Simulation summary

Crystal, Symmetry, Case, Functional, Remark, Result, measured
"InGaZnO₄ (amorphous, 6.9 surface OH per nm²)", -, "surface In atom (bonded to 4 O, and to Cl of the adsorbate; 1.4 Å below the adsorbate-free surface's top heavy atom) beside intact adsorbed Si2Cl6, surface coverage 0.86 nm⁻²", r²SCAN ΔSCF on r²SCAN+rVV10 geometries, "its lab check passed, but had no case like this; one small patch, and a learned potential made the glass; the surface is metastable, as it has a lower form; at best metastable, as a reacted form is lower; a bond of the surface opens", core-level In 3d5/2 binding-energy shift (relative to the substrate's own line) 1.11 eV; initial-state part of the In 3d5/2 shift (relative to the substrate's own line) 1.01 eV; final-state (screening) part of the In 3d5/2 shift (relative to the substrate's own line) 0.10 eV, -
Pca2_1 Hf₀.₅Zr₀.₅O₂ (011) slab in vacuum (6 cation layers), -, "polarization along the c axis, alternating Hf/Zr layers, OH⁻ added to the positive side and H⁺ to the negative side, 1 of each per 37 Å² surface cell", r²SCAN+rVV10, not checked against measurements; sensitive to the arrangement of H; the k-mesh can miss a band edge, "electron affinity (from the bulk band edge, polarization's positive face) 2.72 eV; electron affinity (from the bulk band edge, polarization's negative face) 1.62 eV", -
*CH₃N → *CH₂N + *H over Mo(110), -, -, harmonic transition-state theory on rev-vdW-DF2, this method missed its lab check on barriers, "log10 of the forward rate constant in s⁻¹ (200 °C) 8.4; log10 of the forward rate constant in s⁻¹ (300 °C) 9.0; log10 of the forward rate constant in s⁻¹ (400 °C) 9.5; log10 of the backward rate constant in s⁻¹ (300 °C, per site at unit coverages) 7.3", -
the gas-phase reaction BH2OCH(CH2N(CH3)2)(CH3) → BH2OCH(CH2NCH3)(CH3) + CH3, -, -, a collision-limit estimate on PBE0-D3(BJ) with Lindemann falloff, not checked against measurements, "log10 of an upper bound on the rate constant in s⁻¹ (300 °C, in 100 Pa of N2) -5.1", -
"AlMe3 adsorbed on AlN(0001), with OH on three in four of the top Al atoms and H2O on the rest", -, "coverage 1.00 per nm², intact", r²SCAN+rVV10, "the slab has an unscreened polarization field; the surface is metastable, as it has a lower form", net Bader charge on the adsorbate 0.05 e; vacuum level shift on adsorption 0.78 eV, -
reaction cyclo[C(CH₂CH₃)CH₂CH₂CH₂CH₂]* → cyclo[C(CH₂CH₃)CH₂CH₂CH₂CH]* + H* on Si-terminated NiSi₂(111), -, -, rev-vdW-DF2, -, C-H distance in the transition state (breaking bond) 1.91 Å; magnitude of the transition state's imaginary frequency (rigid slab) 500 cm-1; net Bader charge on the adsorbate in the transition state -0.68 e; zero-point correction to the forward barrier -0.20 eV, -
Ab Bc-stacked BN bilayer at 0° twist, -, "P⊥ = 1 GPa, sites bottom → top, anions uppercase", HSE06 on r²SCAN+rVV10 geometries, not checked against measurements, mean electrostatic potential at the upper layer's atoms minus the lower's 132.7 mV, -
a free-standing (100) film of 6 cation layers cut from monoclinic (P21/c) HfO2, -, with 2 HCl taken up on each face per 27 Å² cell, HSE06 on r²SCAN+rVV10 geometries, not checked against measurements; sensitive to the arrangement of H, "magnitude of the difference between its faces' vacuum levels 0.00 eV; change in ionisation energy from the bare film (from the bulk band edge, mean of both faces) 0.70 eV", -
non-crystalline In-Ga oxide of metal composition In:Ga = 1:2, -, "Ga atom (bonded to 4 O at 1.84 to 1.89 Å), defect-free, melt-quenched sample 1", r²SCAN with semicore states, such values missed their lab check; a learned potential made the glass, quadrupole coupling C_Q of ⁷¹Ga -20.7 MHz, -
adsorbate-free Si(001)-2×1 with SB steps in the rebonded configuration, -, "reaction AsH3(g) → AsH2* + H* (dissociative adsorption) at the two atoms of the upper terrace's last dimer (bare Si and bare Si), surface cell area 4.73 nm²", r²SCAN+rVV10, "the steps were kept buckled, though a level form with spins is lower in some methods", zero-point correction to the activation barrier (from the adsorbed state) -0.09 eV; zero-point correction to the transition-state energy (relative to the separated reactants) -0.02 eV; zero-point correction to the adsorption energy before reaction 0.07 eV; zero-point correction to the reaction energy (from the separated reactants to the product) 0.07 eV, -
dissociation of adsorbed HCN into adsorbed CN and H on the Al/Sc-terminated Al₃Sc(111) surface, -, -, rev-vdW-DF2, -, C-H distance in the transition state (breaking bond) 1.49 Å; magnitude of the transition state's imaginary frequency (rigid slab) 883 cm-1; net Bader charge on the adsorbate in the transition state -1.91 e; zero-point correction to the forward barrier -0.14 eV, -
reaction CH3C(CH2)CH3* → CH3C(CH2)CH2* + H* on Al-terminated RuAl(100) precovered with 1.9 tmm per nm², -, "1.07 nm² cell, tmm: trimethylenemethane", harmonic transition-state theory on RPBE//rev-vdW-DF2, -, "log10 of the backward rate constant in s⁻¹ (300 °C, per site at unit coverages) 0.7", -
the reaction CNH* → CN* + H* on Si-terminated TiSi(210) (axes b < c < a), -, -, optB88-vdW//rev-vdW-DF2, the same calculation in rev-vdW-DF2 missed its lab check, activation barrier from the adsorbed reactant 1.04 eV, -
cuprostibite (Cu₂Sb), -, -, DFT-PBEsol, -, lattice constant a 3.9593 Å; lattice constant c 6.0397 Å, "a = 3.992, c = 6.091 Å (tetragonal)"
rutile phase of TiO₂, -, "(110) film strained to 25% of the lattice mismatch with IrO₂, space group P42/mnm, ideal rutile axes with a ≤ b", DFT (LDA), not checked against measurements; functionals disagree on whether it's polar; undoped rutile TiO2 comes out much too soft, ionic polarization from formal charges 0.0 μC/cm², -
rutile SnO₂, -, "diffusion of O-site N via O vacancies, path: the lowest for long-range travel along one line, charge +1", DFT-HSE06, a rival form or path lies close; not checked against measurements, migration volume (positive if pressure raises the barrier) -1.6 Å³; slope of the migration barrier with tensile biaxial strain in the (001) plane 66 meV/%; slope of the migration barrier with tensile strain under uniaxial stress along [100] (minimum over orientations) -47 meV/%; slope of the migration barrier with tensile strain under uniaxial stress along [100] (maximum over orientations) 74 meV/%, -
amorphous oxide with a metal composition of In:Ga:Zn = 2:1:3, -, "In atom (bonded to 5 O and 1 H; to 6 O without the defect; 2.04 Å from the defect) at an O vacancy holding two H (charge 0; as two H on metals; the missing O was bonded to 1 In, 1 Ga and 2 Zn; nearest metals Ga at 1.9 Å, Zn at 2.1 Å, Zn at 2.1 Å, In at 2.4 Å and Zn at 3.3 Å)", HSE06 on r²SCAN geometries, "such values missed their lab check, which had only other elements; a learned potential made the glass", quadrupole coupling C_Q of ¹¹⁵In 208 MHz, -
"H loss from CH₂N* to give HCN* and H* on Si-terminated C49-TiSi₂(021) (a axis shortest, b axis longest)", -, -, rev-vdW-DF2, this method missed its lab check, activation barrier from the adsorbed reactant 0.83 eV, -
"silanol-terminated SiO₂(101) in the α-cristobalite structure, αOH = 4.9 OH/nm² (single silanols only)", -, "reaction O-H* + SiMe3Cl + MeNH2 → O-SiMe3* + MeNH2·HCl (first ligand exchange), surface cell area 1.63 nm²", r²SCAN+rVV10, -, Si-O distance at the transition state (a bond that the reaction forms) 2.19 Å; O-H distance at the transition state (a bond that the reaction breaks) 1.53 Å; Si-Cl distance at the transition state (a bond that the reaction breaks) 2.26 Å; lower bound on the transition state's imaginary frequency 117 cm-1, -
aqueous-phase reaction of SiH(OSiH₃)₂–OSiH₃ (HSQ cluster model) with HF plus H₃O⁺ that breaks the Si–O bond, -, "explicit solvation by 3 extra waters, 1 molar etchant in preassociated form, associative channel", PBE0-D3(BJ)/SMD//B3LYP-D4, "this method missed its lab check; in ωB97M-V/SMD it lies below a neighboring minimum, so is no barrier from that side", "Gibbs energy of the second transition state relative to the separated reactants (Si-O breaks, 25 °C) 57.9 kJ/mol", -
gas-phase dissociative electron attachment e⁻ + V(O)Me3 → V(O)Me2⁻ + CH3, -, -, r²SCAN-D4//ωB97X-D3(BJ), not checked against measurements, thermochemical threshold energy at 0 K 1.17 eV, -
Lu5Ir3, P63/mcm, r2SCAN structure, DFT-PBEsol, -, "product ρλ of resistivity and mean free path (constant mean free path, along a) 27.8 ×10⁻¹⁶ Ω m²; product ρλ of resistivity and mean free path (constant mean free path, along c) 26.8 ×10⁻¹⁶ Ω m²; product ρλ of resistivity and mean free path (constant mean free path, from the conductivity's mean over directions) 27.5 ×10⁻¹⁶ Ω m²", -
N-terminated ε-TaN(101̄1) with an adsorbed layer of CN, -, 1.12 nm² surface supercell, r²SCAN+rVV10//rev-vdW-DF2, "not checked against measurements; at best metastable in rev-vdW-DF2; a forced packing, past saturation; lies above a mixture of thinner and denser layers in rev-vdW-DF2", "mean formation energy per adsorbate (11.6 per nm², against CH4(g), NH3(g) and H2(g)) 2.94 eV", -
gaseous GeF2(OH)2, -, -, PBE0-D3(BJ), -, dipole moment 0.04 D; HOMO energy -10.29 eV; calculated HOMO-LUMO gap 8.97 eV; zero-point energy 85.1 kJ/mol; standard entropy at 298 K 346 J/(mol K); harmonic wavenumber of the strongest infrared band 3896 cm-1, -
GaAs(110) with one OH adsorbed at each top-layer Ga site and one H at each top-layer As site, -, "surface O atom (bonded to H and Ga, and to Hf of the adsorbate; level with the adsorbate-free surface's top heavy atom) beside the adsorbed product of the step O-H* + HfCl4 → O-HfCl3* + HCl, surface coverage 0.74 nm⁻²", PBEsol ΔSCF on r²SCAN+rVV10 geometries, "its lab check passed, but had no case like this; the surface is metastable, as it has a lower form; the product may have lower forms", "core-level O 1s binding energy (from the vacuum level of the adsorbate-free surface, calibrated to one measured line) 536.65 eV", -
LuCoC₂, Amm2, "r²SCAN geometry, a < b < c setting", LAK + Boltzmann transport with a constant mean free path, the same calculation in r2SCAN missed its lab check; so anisotropic that a polycrystal's value can lie far from the mean, apparent carrier density from the size of the mean Hall coefficient at 295 K 4.35 ×10²² cm⁻³; Hall mobility at 295 K per nm of mean free path 0.663 cm²/(V s), -
amorphous Ta2O5 with 4.7 OH per nm², -, "tricarbonyl(trimethylenemethane)ruthenium adsorbed on a full inhibitor layer of trimethoxy(propyl)silane (bound by Si(nPr)(OMe)3 + H* → SiC5H13O2* + CH4O; 1.6 per nm²), less one molecule per cell,, 1.27 nm² cell", HSE06-D3(BJ)//r²SCAN+rVV10, not checked against measurements; one patch of a glass that a learned potential made; the slab has a lower form, molecular adsorption energy (negative if bound) -0.79 eV, -
clean Ru(0001), -, "inhibitor layer of diethyl disulfide (bound by Et2S2 → 2 C2H5S*), grafting density 0.6 molecules/nm², 1.57 nm² simulation cell", r²SCAN+rVV10, -, fraction of the surface covered by the molecules' van der Waals spheres 0.24; diameter of the widest opening 8.4 Å; mean height of the molecules' top atoms above the surface 4.9 Å, -
gas-phase ion-pair formation e⁻ + TiEtCl → TiEt⁺ (rearranged) + Cl⁻ + e⁻, -, -, ωB97M-V//ωB97X-D3(BJ), not checked against measurements, thermochemical threshold energy at 0 K 7.34 eV, -
dissociation of adsorbed CH₂NH into adsorbed CHNH and H on the Al/Ir-terminated IrAl(110) surface, -, -, harmonic transition-state theory on rev-vdW-DF2, this method missed its lab check on barriers, "log10 of the forward rate constant in s⁻¹ (200 °C) 8.6; log10 of the forward rate constant in s⁻¹ (300 °C) 9.4; log10 of the forward rate constant in s⁻¹ (400 °C) 10.0; log10 of the backward rate constant in s⁻¹ (300 °C, per site at unit coverages) 4.8; log10 of the reaction probability per collision from the gas (300 °C) 0.0", -
Nb, Im3̄m, "freestanding (100) thin film (t = 1.83 nm), [001] transport, 11 ML slab, 300 K", RPBE on rescaled r²SCAN geometries, not checked against measurements, ballistic conductance per width 28.5 G₀/nm; ballistic conductance per cross-sectional area 1.20 ×10¹⁵ S/m²; ratio to the bulk's ballistic conductance per area 0.635; ratio to the bulk's conductivity (at the same constant relaxation time) 0.509, -
amorphous oxide with a metal composition of In:Ga:Zn = 2:1:1, -, "O atom (bonded to 2 In and 2 Zn; 2.48 Å from the defect) at interstitial H (charge -1; as H on metal; nearest metals Zn at 1.7 Å, In at 1.9 Å, In at 2.6 Å, Zn at 2.7 Å and In at 3.0 Å)", DFT-r2SCAN, such values missed their lab check; a learned potential made the glass; usually not the lowest form at this charge, quadrupole coupling C_Q of ¹⁷O 2.35 MHz; field-gradient asymmetry η 0.69, -